Simulation summary

Crystal & Symmetry & System & Functional & Remark & Result \\
\hline
Mn4STe3 & R3m & on the lattice of Zn4STe3 & DFT (PBEsol) & - & magnetic moment per atom 2.3 Bohr magnetons per atom \\
CuAg & I41/amd & - & DFT (PBEsol) & - & compression modulus 139 GPa \\
ordered TiSnTe$_{1.5}$S$_{0.5}$Se$_2$ & P1, No. 1 & [010], [001] shear strain component = +2.4% & DFT (PBEsol) & - & lowest optical phonon frequency at Γ (imaginary shown as negative) 24.70 cm⁻¹ \\
RbKBr2 & Fm-3m & - & HSE06 hybrid DFT & without LO-TO splitting & highest optical phonon frequency at Γ 83 cm⁻¹ \\
Mg-Mn-Fe-Pt compound Mg$_3$MnFe$_2$Pt$_6$ & Cmmm, No. 65 & - & HSE06 hybrid DFT & not the ground state; doubtful: the run may have ended in a false, metastable or unconverged electronic or spin state & DOS within ~0.4 eV of E$_F$ 0.195 states/eV per atom; DOS spin polarization near E$_F$ -14.06 %; max. atomic spin moment m$_s$ 4.362 μ_B; enthalpy of mixing ΔH$_{mix}$ from the P4/mmm end members MgFePt$_2$ and MgMnPt$_2$ -5.850 meV per atom \\
beryllium telluride (BeTe) & F$\bar{4}$3m, No. 216 & - & DFT (PBEsol) & - & maximum phonon frequency at Γ (simulation cell) 542.0 cm⁻¹ \\
LiSn2Cl5 & P1 & - & GW (G0W0@r²SCAN) & - & computed direct gap E$_g$,dir 4.261 eV \\
SnPbZnMgS$_4$ & P2/m, No. 10 & - & BEEF-vdW & - & lowest optical phonon frequency at Γ (imaginary shown as negative) -52.51 cm⁻¹ \\
potassium sodium phosphide (KNa$_2$P) & Fm$\bar{3}$m, No. 225 & - & PBEsol on HSE06 bands+SOC & - & directionally averaged electron mobility at 300 K 274.4 cm²/Vs \\
Rh-Pt-Al compound Rh$_3$PtAl$_4$ & P4/mmm, No. 123 & - & DFT (PBEsol) & doubtful: the cell is unstable against strain in DFT & elastic constant C$_{11}$ 217.1 GPa; elastic constant C$_{12}$ 251.6 GPa; elastic constant C$_{13}$ 159.5 GPa; elastic constant C$_{33}$ 313.5 GPa; elastic constant C$_{44}$ 109.8 GPa \\
ordered Sc$_{0.25}$In$_{0.25}$Ga$_{0.5}$N & P3m1, No. 156 & under 3 GPa & HSE06 hybrid DFT & - & computed direct gap E$_g$,dir 2.294 eV \\
ordered Ba$_{0.5}$Ca$_{0.5}$CuP & P$\bar{3}$m1, No. 164 & - & DFT (PBEsol) & - & elastic constant C$_{33}$ 94.66 GPa; elastic constant C$_{44}$ 44.63 GPa; ν (Hill average) 0.245; longitudinal wave velocity of the polycrystalline aggregate 5.152 km/s; polycrystalline transverse sound velocity 2.996 km/s; Debye characteristic temperature from elastic data 364.6 K \\